RPBE + transition-state theory with a kT/h prefactor run on ordinary near-interfacial Si-Si bond in atomistic model 2 of SiO₂ on a Si(001) substrate, 1.9 Å into the Si from interface 1, total charge 0, reaction: Si-Si + HF → Si-F + H-Si (remark: one path at one site in one model; an end point may not be fully relaxed; the reactants have a lower arrangement; not checked against measurements) finished: lg(kf/s⁻¹), ZPE-corrected, at 125 °C = -3.2, lg(kf/s⁻¹), ZPE-corrected, at 400 °C = 3.6